DFT results

zinc-blende BN(110)/MoSe2(0001) / r2SCAN+rVV10 / work of separation W_sep: 0.33 J m⁻² / minimum atom–atom distance between film and substrate: 3.25 angstrom / potential step due to the interface dipole: -0.01 eV
P6422 TaSi2(0001) on Fm-3m GeTe(111) / r2SCAN+rVV10 with HSE06 band edges (remark: this method failed a lab check: a barrier's change between two metals on one substrate) / n-type barrier height: 0.29 eV / p-type barrier height: -0.01 eV
C2/m Ga4GeO8(001) on Fm-3m PbS(100) / r2SCAN+rVV10 with HSE06 band edges / valence band offset of Ga4GeO8 with respect to PbS: -4.40 eV
ScRh3(111)/La2Pd2O5(110) / r2SCAN+rVV10 with HSE06 band edges (remark: this method failed a lab check: a barrier's change between two metals on one substrate) / n-type barrier height: 0.65 eV / p-type barrier height: 2.21 eV